DFT results

AgSe [Cmcm], reaction: release_Se by the RPA on a reaction (on r2SCAN's orbitals, with some energies from r2SCAN) (remark: from its rivals) -> ΔE (RPA) for Se(s) loss -0.21 eV per Se atom